Simulation summary

Calculations on trigonal TiV<sub>2</sub> (#164) with derived from our DFT code (r2SCAN) and from the RPA on formation and cohesion (on r2SCAN's orbitals) yield an absolute deviation of the functional's formation energy E<sub>f</sub> from the RPA value of 0.145 eV per atom.
Calculations on ZrTi2N (Cmmm) with derived from our DFT code (r2SCAN) and from the RPA on formation and cohesion (on r2SCAN's orbitals) yield an absolute deviation of the functional's formation energy E<sub>f</sub> from the RPA value of 0.097 eV per atom.
With derived from our DFT code (PBEsol) and from the RPA on formation and cohesion (on r2SCAN's orbitals), we obtain for trigonal ZrTiCr<sub>4</sub> (#164) an absolute deviation of the functional's formation energy E<sub>f</sub> from the RPA value of 0.014 eV per atom.
Calculations on monoclinic LiAu<sub>3</sub>In (#8) with derived from our DFT code (r2SCAN) and from the RPA on formation and cohesion (on r2SCAN's orbitals) yield an absolute deviation of the functional's formation energy E<sub>f</sub> from the RPA value of 0.032 eV per atom.
With derived from our DFT code (r2SCAN) and from the RPA on formation and cohesion (on r2SCAN's orbitals), we obtain for orthorhombic Hf<sub>3</sub>AlO (#63) an absolute deviation of the functional's formation energy E<sub>f</sub> from the RPA value of 0.07 eV per atom.
With derived from our DFT code (r2SCAN) and from the RPA on formation and cohesion (on r2SCAN's orbitals), we obtain for tetragonal scheelite BiVO4 (I41/a) an absolute deviation of the functional's formation energy E<sub>f</sub> from the RPA value of 0.116 eV per atom.
Calculations on tetragonal Pd<sub>4</sub>Zn<sub>3</sub>Al (#139) with derived from VASP (r2SCAN) and from the RPA on formation and cohesion (on r2SCAN's orbitals) yield an absolute deviation of the functional's formation energy E<sub>f</sub> from the RPA value of 0.036 eV per atom.
Calculations on trigonal CaGaGeH (#156) with derived from our DFT code (r2SCAN) and from the RPA on formation and cohesion (on r2SCAN's orbitals) yield an absolute deviation of the functional's formation energy E<sub>f</sub> from the RPA value of 0.069 eV per atom.
Calculations on YMg3Pd (P21/m) with derived from our DFT code (r2SCAN) and from the RPA on formation and cohesion (on r2SCAN's orbitals) yield an absolute deviation of the functional's formation energy E<sub>f</sub> from the RPA value of 0.003 eV per atom.
Calculations on hexagonal Zr<sub>2</sub>ZnC (#194) with derived from VASP (r2SCAN) and from the RPA on formation and cohesion (on r2SCAN's orbitals) yield an absolute deviation of the functional's formation energy E<sub>f</sub> from the RPA value of 0.001 eV per atom.
With derived from our DFT code (r2SCAN) and from the RPA on formation and cohesion (on r2SCAN's orbitals), we obtain for Mg3N2 (Pn-3m) an absolute deviation of the functional's formation energy E<sub>f</sub> from the RPA value of 0.002 eV per atom.
With derived from our DFT code (r2SCAN) and from the RPA on formation and cohesion (on r2SCAN's orbitals), we obtain for tetragonal Mg<sub>2</sub>PdAg (#123) an absolute deviation of the functional's formation energy E<sub>f</sub> from the RPA value of 0.005 eV per atom.
Calculations on trigonal NaHfSe<sub>2</sub> (#164) with derived from ABINIT (r2SCAN) and from the RPA on formation and cohesion (on r2SCAN's orbitals) yield an absolute deviation of the functional's formation energy E<sub>f</sub> from the RPA value of 0.038 eV per atom.
Calculations on rutile-type RuO<sub>2</sub> with derived from our DFT code (r2SCAN) and from the RPA on formation and cohesion (on r2SCAN's orbitals) yield an absolute deviation of the functional's formation energy E<sub>f</sub> from the RPA value of 0.183 eV per atom.
Calculations on D023 HfAl<sub>3</sub> (#139) with derived from VASP (r2SCAN) and from the RPA on formation and cohesion (on r2SCAN's orbitals) yield an absolute deviation of the functional's formation energy E<sub>f</sub> from the RPA value of 0.04 eV per atom.
With derived from our DFT code (r2SCAN) and from the RPA on formation and cohesion (on r2SCAN's orbitals), we obtain for tetragonal Hf<sub>2</sub>N (#136) an absolute deviation of the functional's formation energy E<sub>f</sub> from the RPA value of 0.128 eV per atom.
With derived from ABINIT (r2SCAN) and from the RPA on formation and cohesion (on r2SCAN's orbitals), we obtain for tetragonal Y<sub>3</sub>Ru<sub>2</sub>Cd (#123) an absolute deviation of the functional's formation energy E<sub>f</sub> from the RPA value of 0.041 eV per atom.
Calculations on orthorhombic Pd<sub>2</sub>Au<sub>3</sub> (#63) with derived from our DFT code (r2SCAN) and from the RPA on formation and cohesion (on r2SCAN's orbitals) yield an absolute deviation of the functional's formation energy E<sub>f</sub> from the RPA value of 0.006 eV per atom.
Calculations on hexagonal AlB<sub>2</sub> (#191) with derived from our DFT code (r2SCAN) and from the RPA on formation and cohesion (on r2SCAN's orbitals) yield an absolute deviation of the functional's formation energy E<sub>f</sub> from the RPA value of 0.01 eV per atom.
Calculations on trigonal Y<sub>2</sub>ZrN<sub>3</sub> (#164) with derived from our DFT code (r2SCAN) and from the RPA on formation and cohesion (on r2SCAN's orbitals) yield an absolute deviation of the functional's formation energy E<sub>f</sub> from the RPA value of 0.069 eV per atom.
With derived from our DFT code (r2SCAN) and from the RPA on formation and cohesion (on r2SCAN's orbitals), we obtain for hexagonal Mg<sub>5</sub>Pd (#189) an absolute deviation of the functional's formation energy E<sub>f</sub> from the RPA value of 0.006 eV per atom.
Calculations on Ca2GaGeN (P21/m) with derived from our DFT code (r2SCAN) and from the RPA on formation and cohesion (on r2SCAN's orbitals) yield an absolute deviation of the functional's formation energy E<sub>f</sub> from the RPA value of 0.09 eV per atom.
Calculations on monoclinic BiScO<sub>4</sub> (#13) with derived from our DFT code (r2SCAN) and from the RPA on formation and cohesion (on r2SCAN's orbitals) yield an absolute deviation of the functional's formation energy E<sub>f</sub> from the RPA value of 0.013 eV per atom.
With derived from VASP (r2SCAN) and from the RPA on formation and cohesion (on r2SCAN's orbitals), we obtain for Sc4PdZn3 (Im-3m) an absolute deviation of the functional's formation energy E<sub>f</sub> from the RPA value of 0.028 eV per atom.
Calculations on orthorhombic Ca<sub>2</sub>Ge with derived from our DFT code (r2SCAN) and from the RPA on formation and cohesion (on r2SCAN's orbitals) yield an absolute deviation of the functional's formation energy E<sub>f</sub> from the RPA value of 0.084 eV per atom.
With derived from our DFT code (r2SCAN) and from the RPA on formation and cohesion (on r2SCAN's orbitals), we obtain for lime (CaO) an absolute deviation of the functional's formation energy E<sub>f</sub> from the RPA value of 0.021 eV per atom.
With derived from VASP (r2SCAN) and from the RPA on formation and cohesion (on r2SCAN's orbitals), we obtain for rhombohedral HfTaC<sub>2</sub> (#166) an absolute deviation of the functional's formation energy E<sub>f</sub> from the RPA value of 0.005 eV per atom.
Calculations on PdCu3Au4 (P4/mmm) with derived from our DFT code (r2SCAN) and from the RPA on formation and cohesion (on r2SCAN's orbitals) yield an absolute deviation of the functional's formation energy E<sub>f</sub> from the RPA value of 0.02 eV per atom.
With derived from our DFT code (r2SCAN) and from the RPA on formation and cohesion (on r2SCAN's orbitals), we obtain for tetragonal PdAu<sub>3</sub> (#139) an absolute deviation of the functional's formation energy E<sub>f</sub> from the RPA value of 0.023 eV per atom.
With derived from our DFT code (r2SCAN) and from the RPA on formation and cohesion (on r2SCAN's orbitals), we obtain for orthorhombic Ir<sub>3</sub>Zn<sub>2</sub>Si (#65) an absolute deviation of the functional's formation energy E<sub>f</sub> from the RPA value of 0.03 eV per atom.
Calculations on trigonal TiNb<sub>2</sub>C<sub>3</sub> (#164) with derived from our DFT code (r2SCAN) and from the RPA on formation and cohesion (on r2SCAN's orbitals) yield an absolute deviation of the functional's formation energy E<sub>f</sub> from the RPA value of 0.00 eV per atom.
Calculations on orthorhombic Y<sub>4</sub>PdGa<sub>3</sub> (#25) with derived from VASP (r2SCAN) and from the RPA on formation and cohesion (on r2SCAN's orbitals) yield an absolute deviation of the functional's formation energy E<sub>f</sub> from the RPA value of 0.019 eV per atom.